Calculated properties

monoclinic PbCuF4(010) surface (space group No. 12), 11.5-Å-thick slab / HSE06 (remark: doubtful: the cells may differ in a second way, such as a distortion that only some of them made, so their differences needn't come from the stated change) / calculated bandgap 3.82 eV
monoclinic Ge4Se3Te (space group No. 11), ultrathin sheet, 1 layer thick / HSE12s / calculated bandgap 1.54 eV
Mg3La3PdIn2, film with its surfaces parallel to the (10-10) planes, thickness: approx. 13 Å, indexing: ordered cell, substitution: Sn for outermost In / HSE06 / calculated bandgap 0.00 eV
tetragonal Pd5Cu2Sb(100) surface (space group No. 139), 6.1-Å-thick slab / HSE06 / calculated bandgap 0.00 eV